| crystal | symmetry | case | theory | remark | result |
|---|---|---|---|---|---|
| NbTaTiC3 | I4mm, no. 107 | (110) facet, 6.7 Å thick film | LDA | doubtful: it includes the strain energy of another functional's geometry | surface energy per unit area 2.0 J/m² |
| BaMgSi | P4/nmm | (100) surface, 11.5 Å film | PBEsol | - | surface energy per unit area 0.9 J/m² |
| NbAs2 | I4/mmm, no. 139 | - | PBEsol | - | DOS near EF (about ±0.2 eV) 0.465 states/eV per atom; average band velocity magnitude at EF 8.114 10⁵ m/s |
| MgCdZnO3 | P3m1 | Li substituting for Mg, 1 in 4 | PBE | doubtful | M_tot per cell 0.376 μB; largest atomic spin magnetic moment 0.072 μB |